{"formula": "Cu13Si2", "sg": "P-1", "xc": "Meep, on r2SCAN+rVV10", "extinction ratio of the wire grid at 193 nm [dB]": 17.8, "TM transmittance of the wire-grid polarizer at 193 nm [%]": 28}
{"formula": "Al2Te2Se", "sg": "Imm2", "xc": "r2SCAN+rVV10", "a-axis lattice thermal conductivity at 300 K (r2SCAN, phonon BTE) [W m⁻¹ K⁻¹]": 9.66, "lattice thermal cond. κ_latt ∥ b (T = 300 K, r2SCAN, Boltzmann eq.) [W m⁻¹ K⁻¹]": 6.14, "lattice contribution to the c-axis thermal conductivity at 300 K from Boltzmann transport theory at the r2SCAN level [W m⁻¹ K⁻¹]": 4.54, "phonon mean free path at 50% cumulative lattice thermal conductivity at 300 K (BTE, r2SCAN) [nm]": 54.6, "isotopically pure average lattice thermal conductivity at 300 K (r2SCAN, BTE) [W m⁻¹ K⁻¹]": 7.05, "τ_4ph⁻¹/τ_tot⁻¹ for heat-carrying modes (r2SCAN-BTE, T = 300 K) [%]": 17.9}